Simulation summary

When Nb4Mo3Ir2 in P-3m1 is calculated with r2SCAN meta-GGA, the calculated band gap Eg is 0.0 eV.
We ran GW (G₀W₀@PBEsol) on cubic Sc3In and found that its calculated band gap Eg is 0.0 eV.
We ran GW (G₀W₀@r2SCAN) on W2MoSe3STe2 in P1 (Cm atomic arrangement with 17% mixed pairs) and found that its calculated band gap Eg is 1.4 eV.
When V3Mo2 in R-3m (+1.5% uniaxial strain along [11-20]) is calculated with DFT (PBEsol), the calculated band gap Eg is 0.0 eV.
When Ti2NbSiGe5 in C2 is calculated with rev-vdW-DF2, the calculated band gap Eg is 0.0 eV.
When Ni6Au2SnPb11 in Pm is calculated with SOGGA11, the calculated band gap Eg is 0.0 eV.
We ran HSE06 hybrid DFT on Ag2CdMg3Ga2S8 in P1 (at 8 GPa) and found that its calculated band gap Eg is 3.5 eV.
When chalcopyrite CdGeAs2 in I-42d (under biaxial strain of -2.4% in the (100) plane) is calculated with HSE06 hybrid DFT, the calculated band gap Eg is 0.6 eV. In the lab, unstrained CdGeAs2 (chalcopyrite, I-42d) shows a band gap of 0.53 eV (298 K).
We ran HSE06@PBE on Ga8Se5S3 in P3m1 (under biaxial strain of +2% in the (0001) plane) and found that its calculated band gap Eg is 1.5 eV.
When Ta3Ge in I-4 (under biaxial strain of +1.5% in the (001) plane) is calculated with DFT (PBEsol), the calculated band gap Eg is 0.0 eV. In the lab, unstrained Ta3Ge (A15 (Cr3Si type), Pm-3n) shows a band gap of 0 eV (a metal, no gap).
When Bi2Si3O9 in P63/m is calculated with M11, the calculated band gap Eg is 10.6 eV.
When LaClAt2 in R3m ((0001) biaxial strain, ε∥ = +3%, ε⊥ = 0) is calculated with HSE06+D3, the calculated band gap Eg is 2.9 eV.
When Ir4Pt6Ni2CuAu3 in P1 (3 GPa) is calculated with HSE06 hybrid DFT, the calculated band gap Eg is 0.0 eV.
When ZrRhPdAg in Pmmm is calculated with r2SCAN meta-GGA, the calculated band gap Eg is 0.0 eV.
When MnFe11Ag4Pd2Ni2 in I4mm is calculated with r2SCAN meta-GGA, the calculated band gap Eg is 0.0 eV.
When TaSbRh6 in P4/mmm (-3.6% uniaxial deformation along [110]) is calculated with WC, the calculated band gap Eg is 0.0 eV.